Simulation summary

Task: estimate the PET-MAD-S 1.6 (machine-learned potential) result for Ta2WCB2 (Amm2) (remark: doubtful: it relaxed to a cell whose proportions differ from the given one's by over 8%).
Answer: bulk modulus 224 GPa

Task: estimate the DFT (PBEsol) result for Pd2AuZn3 (P4/mmm, tetragonal) (under 10 GPa) (remark: without LO-TO splitting).
Answer: highest zone-center phonon 233 cm⁻¹

Task: estimate the DFT (PBEsol) result for Al5As4Sb (I-4, tetragonal).
Answer: bulk modulus 68 GPa

Task: estimate the hybrid DFT (HSE06) result for CrCuTe4 (P2/m, monoclinic).
Answer: formation energy -0.2 eV per atom

Task: estimate the DFT (r2SCAN) result for TaNbIn (I4mm, tetragonal).
Answer: resistivity from phonons at 300 K (in the basal plane) 19.33 μΩ cm, resistivity from phonons at 300 K (along c) 90.97 μΩ cm, electron-phonon coupling constant λ 0.413 and electrons' mean free path at 300 K 5.139 nm

Task: estimate the DFT (r2SCAN) result for SnGeSe4 (C2) (-3% uniaxial strain along [100]).
Answer: energy relative to the unstrained cell 1.134 meV/atom and uniaxial stress, positive in tension -0.410 GPa

Task: estimate the optB88-vdW result for Ru2RhAl3 (P4/mmm).
Answer: formation energy -0.8 eV per atom

Task: estimate the hybrid DFT (HSE06) result for Zn5S2SeTe2 (R3m).
Answer: volume 24 Å³ per atom